{"compound": "(101) surface of α-cristobalite SiO₂ with 4.9 Q³ silanols/nm²", "system": "band of the symmetric Si-C stretch of CH3 bonded to Si (mixed with the symmetric Si-O stretch of O bonded to two Si; one mode per cell) at the reacting site before the step O-SiMe3* + GaMe3 → O-GaMe2* + SiMe4 (earlier: SiMe3(NMe2) binds at O-H and loses NMe2 as HNMe2), lateral cell size 1.6 nm²", "method": "rev-vdW-DF2", "remark": "not checked against measurements; less sure, as it couples to atoms that were held", "out-of-plane IR intensity per cell [km/mol]": 4.5}